Computed values

| Formula | Case | Method | Remark | Oxygen K-edge absorption threshold shift ΔE relative to the same atom in the absence of the defect [eV] | Shift in the center of gravity of the O K-edge absorption relative to the same atom without the defect [eV] |
|---|---|---|---|---|---|
| a-InGaO (In:Ga = 1:1) | O atom (neighbours Ga at 1.89 Å (which has 4 O), In at 2.08 Å (4 O), In at 2.18 Å (5 O); 2.12 Å from the defect) at an O vacancy (charge +2; the missing O was bonded to 2 In and 1 Ga; nearest metals In at 2.2 Å, In at 2.4 Å, Ga at 2.8 Å, Ga at 3.1 Å and Ga at 3.4 Å) | r²SCAN with half a core hole | such values missed their lab check; a learned potential made the glass; includes a lasting rearrangement of the glass | -0.33 | 0.07 |
| amorphous InGaZnO4 (cooled at 3 K/ps) | O atom (of a hydroxyl; neighbours In at 2.11 Å (which has 6 O), In at 2.14 Å (6 O); H at 0.980 Å; 0.98 Å from the defect) at interstitial H (charge +1; as a hydroxyl; nearest metals In at 2.6 Å, Zn at 2.6 Å, In at 2.6 Å, Ga at 2.7 Å and Zn at 2.9 Å) | LAK with a full core hole on r²SCAN geometries | such values missed their lab check; a learned potential made the glass; includes a lasting rearrangement of the glass | 1.81 | 0.99 |
| amorphous phase of In-Ga-Zn-O with 3:1:2 cation stoichiometry | O atom (of a hydroxyl; neighbours Zn at 1.97 Å (which has 5 O), In at 2.31 Å (5 O), In at 2.34 Å (5 O); H at 0.998 Å; 1.0 Å from the defect) at interstitial H (charge +1; as a hydroxyl; nearest metals Zn at 2.3 Å, Zn at 2.3 Å, In at 2.6 Å, In at 2.9 Å and In at 3.0 Å) | r²SCAN with a full core hole | such values missed their lab check; a learned potential made the glass | 1.63 | 1.04 |
| amorphous In-Ga-Zn oxide (In:Ga:Zn = 1:3:6) | O atom (neighbours Ga at 1.76 Å (which has 3 O), In at 2.08 Å (5 O), Zn at 2.11 Å (4 O); 3.23 Å from the defect) at an O vacancy (charge +2; the missing O was bonded to 2 Ga and 2 Zn; nearest metals Zn at 2.4 Å, Ga at 2.4 Å, Zn at 2.5 Å, Ga at 3.0 Å and Zn at 3.1 Å) | LAK with a full core hole on r²SCAN geometries | such values missed their lab check; a learned potential made the glass | -0.51 | -0.07 |
| a-InZnO (In:Zn = 1:1) | O atom (of a hydroxyl; neighbours Zn at 1.96 Å (which has 4 O), Zn at 2.03 Å (5 O), Zn at 2.07 Å (5 O); H at 1.017 Å; 1.02 Å from the defect) at interstitial H (charge +1; as a hydroxyl; nearest metals Zn at 2.2 Å, Zn at 2.4 Å, Zn at 2.5 Å, In at 2.6 Å and In at 2.7 Å) | LAK with a full core hole on r²SCAN geometries | such values missed their lab check; a learned potential made the glass; includes a lasting rearrangement of the glass | 1.92 | 0.98 |
| amorphous phase of In-Ga-Zn-O with 1:1:4 cation stoichiometry | O atom (neighbours Ga at 1.86 Å (which has 4 O), Zn at 1.94 Å (4 O), In at 2.21 Å (5 O); 2.61 Å from the defect) at an O vacancy (charge +2; the missing O was bonded to 2 In and 2 Zn; nearest metals Zn at 2.4 Å, In at 2.4 Å, In at 2.4 Å, Zn at 2.9 Å and Zn at 3.4 Å) | r²SCAN with a full core hole | such values missed their lab check; a learned potential made the glass | -0.32 | -0.21 |
| amorphous In-Zn oxide (In:Zn = 1:3) | O atom (of a hydroxyl; neighbours Zn at 1.97 Å (which has 5 O), In at 2.10 Å (6 O); H at 1.011 Å; 1.01 Å from the defect) at interstitial H (charge +1; as a hydroxyl; nearest metals Zn at 2.3 Å, In at 2.5 Å, Zn at 2.7 Å, Zn at 2.7 Å and Zn at 2.8 Å) | LAK with a full core hole on r²SCAN geometries | such values missed their lab check; a learned potential made the glass; includes a lasting rearrangement of the glass | 1.36 | 1.36 |
| a-InGaO (In:Ga = 3:1) | O atom (of a hydroxyl; neighbours In at 2.21 Å (which has 6 O), In at 2.25 Å (6 O), In at 2.41 Å (7 O); H at 0.973 Å; 0.97 Å from the defect) at interstitial H (charge +1; as a hydroxyl; nearest metals In at 2.7 Å, In at 2.8 Å, In at 2.8 Å, Ga at 3.0 Å and In at 3.2 Å) | r²SCAN with a full core hole | such values missed their lab check; a learned potential made the glass; includes a lasting rearrangement of the glass | 1.94 | 0.72 |